When CoMo2Ni3GeSi5 (P4mm) is calculated with PBEsol, the formation energy is -0.4 eV/atom.
We ran HSE06 on orthorhombic AgAl2AuS4 (P222_1) (remark: doubtful: it includes the strain energy of another functional's geometry) and found that its formation energy is -0.8 eV/atom.
When tetragonal CaNO2Sb (I4/mcm) is calculated with PBEsol, the formation energy is -1.4 eV/atom.
When LiZrRhSn (F-43m) is calculated with HSE06, the formation energy is -0.9 eV/atom.
We ran BEEF-vdW on tetragonal BiCuSn (I4mm) and found that its formation energy is 0.1 eV/atom.
We ran PBEsol on tetragonal ScTl5Zr4 (P4/mmm) and found that its formation energy is -0.2 eV/atom.
We ran PBEsol on TiSn3S6Se2 (R-3m) and found that its formation energy is -0.6 eV/atom.
We ran PET-MAD-S 1.6 (machine-learned potential) on Fr3CuAg2Sb2 (C2/m) and found that its formation energy is -0.3 eV/atom.
When monoclinic As5B6Sb (Pm) is calculated with PBEsol, the formation energy is 0.1 eV/atom.
We ran HSE06 on Ti4IrAu (P4/mmm) (remark: doubtful: it includes the strain energy of another functional's geometry) and found that its formation energy is -0.6 eV/atom.
When tetragonal AgPdPtZn (I4/mmm) is calculated with HSE06, the formation energy is -0.4 eV/atom.
When tetragonal Fe4Ga5Rh (P4/mmm) is calculated with OFR2 (remark: doubtful: it includes the strain energy of another functional's geometry), the formation energy is -0.2 eV/atom.
We ran r2SCAN on orthorhombic ordered CuSn0.5Si0.5P2 (Aem2) and found that its formation energy is -0.1 eV/atom.
When rhombohedral InKSe2 (R-3m) is calculated with r2SCAN, the formation energy is -1.1 eV/atom.
When orthorhombic Ag2CdSe2SiTe2 (Fmm2) is calculated with PET-OMAD-S (machine-learned potential), the formation energy is -0.2 eV/atom.
When orthorhombic As4BGa4P (Imm2) is calculated with PET-MAD-S 1.6 (machine-learned potential), the formation energy is -0.3 eV/atom.
We ran PBEsol on monoclinic Co2Ni2Ru3 (C2/m) and found that its formation energy is 0.1 eV/atom.
When orthorhombic Cr5Ni3 (Cmmm) is calculated with PBEsol, the formation energy is 0.1 eV/atom.
We ran PET-OMat-S (machine-learned potential) on triclinic C4N5Se3 (P-1) (remark: doubtful: it includes the strain energy of another functional's geometry) and found that its formation energy is 0.5 eV/atom.
We ran r²SCAN+rVV10 on orthorhombic Al2Co3Pt3 (Pmmm) (remark: doubtful: it includes the strain energy of another functional's geometry) and found that its formation energy is -0.5 eV/atom.
When orthorhombic Mg2NiSr (Cmcm) is calculated with PBEsol, the formation energy is -0.1 eV/atom.
We ran r2SCAN on trigonal Ge2NbO6 (P-31m) and found that its formation energy is -2.1 eV/atom.
When CaMgAg4Si2S8 (Amm2) is calculated with HSE06 (remark: doubtful: it includes the strain energy of another functional's geometry), the formation energy is -0.8 eV/atom.
We ran HSE06 on PtCuO4 (I41md) (remark: doubtful) and found that its formation energy is -0.2 eV/atom.